First-principles data

| formula | space group | method | remark | result | experiment |
|---|---|---|---|---|---|
| Ag$_2$K$_2$SeTe | #99 | GGA-PBEsol | - | density 5.124 g/cm³; mean distance to the nearest neighbour 2.998 Å; lattice constant a 4.575 Å; lattice constant c 7.750 Å; mean distance from the K site to its 9 nearest neighbours 3.429 Å | - |
| Sc5AlN6 | Cm | GGA-PBEsol | - | density 3.672 g/cm³; mean distance to the nearest neighbour 2.071 Å; lattice constant a 10.89 Å; lattice constant b 3.609 Å; lattice constant c 7.729 Å; β of the conventional cell 90.73 ° | - |
| beta-Sn$_3$N$_4$ | - | GGA-PBEsol | doubtful | density 5.933 g/cm³ | Sn3N4 (γ, spinel, Fd-3m): density = 7.42 g/cm³ |
| Hg2SSe | P-4m2 | GGA-PBEsol | - | density 7.808 g/cm³; mean distance to the nearest neighbour 2.585 Å; lattice constant a 4.255 Å; lattice constant c 6.017 Å; mean distance from the Hg site to its 4 nearest neighbours 2.606 Å | - |
| HfSnO4 | R-3m | GGA-PBEsol | - | density 9.263 g/cm³; mean distance to the nearest neighbour 2.172 Å; lattice constant a 3.518 Å; lattice constant c 18.12 Å; mean distance from the Sn site to its 8 nearest neighbours 2.199 Å | - |
| Sn$_2$SSe | #31 | rev-vdW-DF2 | - | density 5.576 g/cm³; mean distance to the nearest neighbour 2.716 Å; lattice constant a 4.109 Å; lattice constant b 11.47 Å; lattice constant c 4.405 Å; mean distance from the Sn site to its 3 nearest neighbours 2.746 Å | - |
| Ir | Fd-3m | GGA-PBEsol | - | density 21.05 g/cm³; mean distance to the nearest neighbour 2.669 Å; lattice constant a 7.139 Å; mean distance from the Ir site to its first shell of neighbours 2.792 Å | Ir (fcc, Fm-3m): density = 22.4 g/cm³ (293 K) |
| rock-salt NbC | - | LDA | - | density 8.017 g/cm³; mean distance to the nearest neighbour 2.215 Å; lattice constant a 4.430 Å; mean distance from the Nb site to its 6 nearest neighbours 2.215 Å | density = 7.8 g/cm³ (298 K), a = 4.471 Å (NaCl type, powder, 301 K, X-ray diffraction) |